Computed values

1. Sn3Si2 (#8), Ge incorporated on the Si sublattice (Ge_Si) (next to 1 Si and 3 Sn), 1 out of 12: HSE06 hybrid DFT substitution energy -0.2 eV
2. HfZr3S6Se2 (#10), Ta incorporated on the Zr sublattice (Ta_Zr) (site 3 of 3), 1 out of 6: rVV10 substitution energy 2.0 eV
3. Y8Sb3Te4 (#12), S incorporated on the Te sublattice (S_Te) (site 3 of 3), 1 out of 8: DFT-LDA (remark: doubtful: it includes the strain energy of another functional's geometry) substitution energy -1.5 eV
4. delafossite AgAlO2 (R-3m), Ru substituting for Al, 1 in 7: HSE06 hybrid DFT substitution energy 5.6 eV
5. YFeCo3B (#191), C incorporated on the B sublattice (C_B), 1 out of 6: r2SCAN meta-GGA substitution energy 0.9 eV
6. delafossite copper indium oxide, Ca incorporated on the In sublattice (Ca_In), 1 out of 7: MACE-MPA-0 (machine-learned potential) substitution energy -2.8 eV
7. La2CoPd3Ge4 (#99), Y incorporated on the La sublattice (Y_La) (18-fold site), 1 out of 8: r2SCAN meta-GGA substitution energy 0.1 eV
8. L12 TiPd3 (Pm-3m), Si substituting for Pd, 1 in 24: DFT-LDA (remark: doubtful: it includes the strain energy of another functional's geometry) substitution energy 1.4 eV
9. K3NbO8 (I-42m), substitutional Rb impurity at the K site (8-fold site), on 1 of 12 sublattice sites: PET-OMat-S (machine-learned potential) substitution energy 0.1 eV
10. Heusler LiNi2Ge, Mn incorporated on the Ni sublattice (Mn_Ni), 1 out of 16: HSE06 hybrid DFT (remark: doubtful: the cells may be in different spin or electronic states, so their differences needn't come from the stated change) substitution energy -0.7 eV
11. indium monotelluride (InTe) (#140), Sc incorporated on the In sublattice (Sc_In) (4-fold site), 1 out of 16: PET-OMat-S (machine-learned potential) substitution energy -1.7 eV
12. MgV2O4 (#141), Ca incorporated on the Mg sublattice (Ca_Mg), 1 out of 4: r2SCAN meta-GGA (remark: not the ground state; doubtful) substitution energy -0.2 eV
13. Ba3W2O9 (R-3c), Ga substituting for W, 1 in 4: HSE06 hybrid DFT (remark: doubtful) substitution energy 8.7 eV
14. 2H-copper aluminum oxide, Cd incorporated on the Cu sublattice (Cd_Cu), 1 out of 8: MACE-MPA-0 (machine-learned potential) substitution energy 0.6 eV
15. Heusler FeCo2Ge, Ti incorporated on the Co sublattice (Ti_Co), 1 out of 16: r2SCAN meta-GGA (remark: doubtful) substitution energy 0.3 eV
16. BaGaSnH (#156), As incorporated on the Sn sublattice (As_Sn), 1 out of 9: PET-MAD-S 1.6 (machine-learned potential) substitution energy -0.4 eV